Calculated properties

With r2SCAN meta-GGA, we obtain for InGa2AlP4 (I-42m) a volume of 22 Å3/atom.
Calculations on SrLa$_{2}$Te$_{2}$F$_{4}$ (I4/mmm, #139) with HISS (remark: without LO-TO splitting) yield a highest-frequency Γ mode without LO–TO splitting of 366 cm^-1.
With DFT (PBEsol), we obtain for Mg$_{4}$SnSe$_{2}$Te$_{3}$ (R3m, #160) a volume of 25 Å3/atom.
Calculations on CrB-type tantalum monoboride (+4.5% shear strain between [100] and [010]) with DFT (PBEsol) yield a N(E) within ~0.2 eV of E$_{F}$ of 0.207 states/eV per atom, a mean carrier speed at the Fermi energy of 6.642 10⁵ m/s, an energy relative to the unstrained structure of 17.45 meV per atom and a shear stress component of 11.23 GPa.
Calculations on Sn$_{3}$PbSi$_{2}$ (Imm2, #44) with r2SCAN meta-GGA yield a volume of 31 Å3/atom.
Calculations on In$_{7}$P$_{2}$As$_{3}$Sb$_{2}$ (R3m, #160) (-1.5% uniaxial strain along [1-100]) with r2SCAN meta-GGA yield a wavenumber of the lowest-lying optical phonon at the Brillouin zone centre (negative if imaginary) of 23.07 cm^-1.
With HSE06 hybrid DFT, we obtain for CdMg$_{3}$S$_{2}$Te$_{2}$ (Pm, #6) a volume of 28 Å3/atom.
With GW (G0W0@r²SCAN), we obtain for ScGaAlN3 (Imm2) a theoretical smallest direct gap of 3.559 eV.
With HSE06 hybrid DFT, we obtain for LaTi$_{2}$SnC (P4/mmm, #123) a theoretical E$_{g}$ of 0.0 eV.
Calculations on ScZrRh$_{2}$ (Fm$\bar{3}$m, #225) with TM (remark: doubtful: it includes the strain energy of another functional's geometry) yield an E$_{form}$ of -0.8 eV per atom.
Calculations on LaLuCu$_{2}$O$_{2}$Se$_{2}$ (P4mm, #99) (+1% biaxial strain in the (100) plane) with r2SCAN meta-GGA (remark: without LO-TO splitting) yield a highest-frequency Γ mode without LO–TO splitting of 491 cm^-1.
With r2SCAN meta-GGA, we obtain for Rb$_{2}$AuBr$_{3}$Cl (Amm2, #38) a N(E) within ~0.2 eV of E$_{F}$ of 0.475 states/eV per atom.